DFT results

orthorhombic Y₃AsS₂ (No. 71) by HSE => calculated bandgap 0.00 eV
BaFeSn2F8 (P-1) by r2SCAN+U => calculated bandgap 2.92 eV
olivine-type MgMnGeO₄ by HSE => calculated bandgap 3.39 eV
orthorhombic Ti₃Nb₃Si₄ (No. 38) by r²SCAN => calculated bandgap 0.00 eV
monoclinic Sr₂Ni₃F₁₀ (No. 12) by HSE => calculated bandgap 6.27 eV
Ba2ZrWO6 (I4/mmm) by HSE => calculated bandgap 0.32 eV
triclinic TlOsCl₅ (No. 2) by HSE => calculated bandgap 1.37 eV
triclinic Co₃Al₂Si₃ (No. 2) by HSE => calculated bandgap 0.00 eV
monoclinic CaMg₅S₆ (No. 12) by HSE => calculated bandgap 4.13 eV
monoclinic Sr₄Ga₂O₇ (No. 14) by HSE => calculated bandgap 4.79 eV
NiAs-type BeTe by HSE => calculated bandgap 0.00 eV [observed: BeTe (zinc blende, F-43m): band gap = 2.8 eV (300 K, indirect, optical reflection)]
monoclinic C₁₀H₁₂BrNO₂ (No. 4) by HSE => calculated bandgap 4.68 eV
orthorhombic La₂Cu₃Ga (No. 69) by r²SCAN => calculated bandgap 0.00 eV
monoclinic K₂Ba₂US₆ (No. 12) by r2SCAN+rVV10 => calculated bandgap 1.21 eV
orthorhombic CsAuNpTe₃ (No. 63) by HSE => calculated bandgap 1.06 eV
triclinic C₁₀H₈N₂OS₂ (No. 2) by r2SCAN+rVV10 => calculated bandgap 2.64 eV